orthorhombic InYbRbSe$_3$ [Cmcm, #63] was studied in r2SCAN+rVV10, where its E$_f$ equals -1.5 eV atom⁻¹.
NaAg2Cl5 [Cmcm] was studied in r2SCAN+rVV10, where its E$_f$ equals -0.9 eV atom⁻¹.
hexagonal Ga$_3$CuLa$_3$Ge$_2$ [P$\bar{6}$2m, #189] was studied in r²SCAN, where its E$_f$ equals -0.7 eV atom⁻¹.
Within r²SCAN, Sr2Au2Zn [Immm] is found to have an E$_f$ of -0.6 eV atom⁻¹.
Within r2SCAN+rVV10, Rb2ZrAt6 [Fm-3m] is found to have an E$_f$ of -1.1 eV atom⁻¹.
triclinic C$_{13}$H$_{13}$N$_5$O [P$\bar{1}$, #2] was studied in r2SCAN+rVV10, where its E$_f$ equals -0.1 eV atom⁻¹.
orthorhombic Ni$_2$YLa$_2$ [Cmmm, #65] was studied in r²SCAN, where its E$_f$ equals -0.2 eV atom⁻¹.
orthorhombic PtRhV$_2$ [Cmmm, #65] was studied in r²SCAN, where its E$_f$ equals -0.5 eV atom⁻¹.
trigonal Be$_8$Re$_3$W [P3m1, #156] was studied in r²SCAN, where its E$_f$ equals -0.4 eV atom⁻¹.
tetragonal ZnAg$_2$Y$_2$ [P4/mbm, #127] was studied in r²SCAN, where its E$_f$ equals -0.2 eV atom⁻¹.
Within r2SCAN+rVV10, rhombohedral U$_3$NaK$_3$S$_8$ [R$\bar{3}$m, #166] is found to have an E$_f$ of -1.7 eV atom⁻¹.
Within r2SCAN+rVV10, triclinic C$_5$H$_{11}$Cl$_2$O$_3$V [P$\bar{1}$, #2] is found to have an E$_f$ of -0.6 eV atom⁻¹.
Within r²SCAN, orthorhombic Sn$_7$Cu$_2$Sr$_3$ [Cmmm, #65] is found to have an E$_f$ of -0.4 eV atom⁻¹.
Within r²SCAN, orthorhombic SnGaCaSr [Amm2, #38] is found to have an E$_f$ of -0.7 eV atom⁻¹.
cubic Pu$_4$KCl$_{12}$ [Im$\bar{3}$, #204] was studied in r2SCAN+U, where its E$_f$ equals -2.4 eV atom⁻¹.
Within r2SCAN+U, Li2CuCdCl6 [C2/c] is found to have an E$_f$ of -1.4 eV atom⁻¹.
trigonal SnNaKF$_6$ [P312, #149] was studied in r²SCAN, where its E$_f$ equals -3.0 eV atom⁻¹.
SrFeAl9 [P63/mmc] was studied in r²SCAN, where its E$_f$ equals -0.2 eV atom⁻¹.
Within r²SCAN, tetragonal Ga$_5$RuCa [P4/mmm, #123] is found to have an E$_f$ of -0.4 eV atom⁻¹.
Within r2SCAN+rVV10, hexagonal Zn$_2$AgRhBa$_4$ [P$\bar{6}$m2, #187] is found to have an E$_f$ of -0.2 eV atom⁻¹.
monoclinic Mo$_7$W$_5$ [C2/m, #12] was studied in r²SCAN, where its E$_f$ equals 0.0 eV atom⁻¹.
Within r²SCAN, tetragonal CeLi$_2$PN [I4/mcm, #140] is found to have an E$_f$ of -1.1 eV atom⁻¹.
tetragonal Ru$_5$FeZr$_2$B$_2$ [P4/mbm, #127] was studied in r²SCAN, where its E$_f$ equals -0.6 eV atom⁻¹.
tetragonal RhZr$_{10}$Sb$_5$ [I422, #97] was studied in r²SCAN, where its E$_f$ equals -0.8 eV atom⁻¹.